Computed values

Sr8SnPbO12 [R-3], [11-20] axis strained uniaxially by -2% by HSE06 → calculated band gap 3.78 eV
TaMo6Cr [C2/m], ordered, space group Cmmm by HSE06 → calculated band gap 0.00 eV